Q: What does r2SCAN+rVV10 give for the ligand transfer F* + HCOOH → HCOO* + HF, which hands HCOO to a top Al atom (originally bonded to 2 O and 2 F) on α-Al2O3(0001) slab with a fluorinated surface holding 10.2 F per nm² (cell area 1.37 nm²) (remark: the starting site has a lower form)?
A: The O-Al distance at the transition state (a bond that the reaction forms) is 1.93 Å, the H-F distance at the transition state (a bond that the reaction forms) is 1.27 Å, the H-O distance at the transition state (a bond that the reaction breaks) is 1.13 Å and the lower bound on the transition state's imaginary frequency is 581 cm-1.

Task: estimate the HSE result for F on O's site next to Ti on Hf's site in monoclinic HfO2 [P21/c] (charge -1, spin 1, on the O site with 3 Hf at a mean 2.08 Å, about C1 symmetry, nucleus: O with 3 Hf at 2.09 to 2.18 Å and 1 Ti at 2.21 Å, 2.21 Å from the atom with the most spin).
Answer: isotropic ¹⁷O hyperfine coupling a 2.32 MHz, axial ¹⁷O hyperfine coupling b (A∥ = a + 2b) 0.66 MHz, quadrupole coupling eQVzz/h of ¹⁷O -0.59 MHz, field-gradient asymmetry η 0.81, net spin on the atom (in its Voronoi cell) 0.035 electrons and net s spin on the atom (in its PAW sphere) -0.001 electrons